Ru₂CaS₄O₂ (C2, monoclinic) was studied in PBEsol, where its average distance from O to its 2 nearest neighbors equals 1.983 Å and its average distance from S to its 2 nearest neighbors equals 2.322 Å.